r²SCAN predicts that a surface Si vacancy on Si-terminated NbSi2(10-11) (C40 structure) (top atoms shifted to the lowest form found in the cut's own cell) (remark: not checked against measurements; its lowest form is 2 × Si vacancy plus Si adatom; a lower path may exist; this form of the face wouldn't be stable in equilibrium) has a ν0 across [010] from the Vineyard formula of 280 THz and an unstable-mode frequency at the saddle point, across [010] (magnitude) of 3.0 THz.
r²SCAN gives an O atom (bonded to 2 In, 1 Ga and 1 Zn; 3.33 Å from the defect) at an O vacancy holding two H (charge +2; as one H on metal and a hydroxyl; the missing O was bonded to 3 In and 1 Ga; nearest metals Ga at 1.8 Å, In at 2.2 Å, In at 2.5 Å, In at 2.8 Å and In at 3.6 Å) in non-crystalline In–Ga–Zn oxide with [In]:[Ga]:[Zn] = 10:1:1 (remark: not checked against measurements; a learned potential made the glass; includes a lasting rearrangement of the glass; without the cell's charged background, about 0.2 eV higher per unit of positive charge; with the core hole its sign may differ) an initial-state ΔBE(O 1s) vs. the O mean in the defect-free film of 0.44 eV and an initial-state chemical shift of the O 1s XPS binding energy from the same atom's defect-free value of -0.15 eV.